Simulation summary

Crystal, Symmetry, Functional, Heat of formation [eV per atom]
hexagonal TmTa3B8, "P6/mmm, #191", r²SCAN, -0.77
orthorhombic TiNb2B, "Cmcm, #63", r²SCAN, -0.39
monoclinic FeCoP2, "P21/m, #11", r²SCAN, -0.47
tetragonal CeV4O12, "I41/acd, #142", r²SCAN, -2.71
orthorhombic Cr2O3F, "Pmn21, #31", r²SCAN, -2.44
triclinic Cu2GeO3, "P-1, #2", r²SCAN, -1.07
tetragonal Ti2Ta, "I4/mmm, #139", LDA, 0.09
Na3HTe, P63/mmc, r²SCAN, -0.78